Computed values

- LiGeBO4 [I-4]: HSE06 hybrid DFT total magnetic moment per atom 0.00 Bohr magnetons per atom
- tetragonal hafnium(IV) fluoride: r2SCAN meta-GGA total magnetic moment per atom 0.00 Bohr magnetons per atom
- CsCl-type YAg: r2SCAN meta-GGA total magnetic moment per atom 0.00 Bohr magnetons per atom
- SrPtAs [P63/mmc]: r²SCAN+rVV10 total magnetic moment per atom 0.00 Bohr magnetons per atom
- Sn3SeS2 [P2_13]: r2SCAN meta-GGA total magnetic moment per atom 0.00 Bohr magnetons per atom
- Ge(NH2)2 [Cmc2_1]: r²SCAN+rVV10 total magnetic moment per atom 0.00 Bohr magnetons per atom
- zinc-blende calcia: r²SCAN+rVV10 total magnetic moment per atom 0.00 Bohr magnetons per atom
- K6Cu2SnAs4 [I222]: r2SCAN meta-GGA total magnetic moment per atom 0.00 Bohr magnetons per atom
- Hg(IO3)2 (mercury(II) iodate) [P-3]: r²SCAN+rVV10 total magnetic moment per atom 0.00 Bohr magnetons per atom
- LaBi3O4S2 [Amm2]: DFT (PBEsol) total magnetic moment per atom 0.00 Bohr magnetons per atom
- Ag2ZrBr6 [R-3]: r²SCAN+D4 total magnetic moment per atom 0.00 Bohr magnetons per atom
- Pd2GaSb [Pmn21]: DFT-LDA total magnetic moment per atom 0.00 Bohr magnetons per atom
- Ti3Mo [Fm-3m]: DFT (PBE) total magnetic moment per atom 0.52 Bohr magnetons per atom
- YbZnAlH [P4/nmm]: DFT (PBE) total magnetic moment per atom 0.00 Bohr magnetons per atom
- AuSb3 [R-3m]: DFT (PBEsol) total magnetic moment per atom 0.00 Bohr magnetons per atom
- Hg2SnSe4 [P-42m]: HSE06 hybrid DFT total magnetic moment per atom 0.00 Bohr magnetons per atom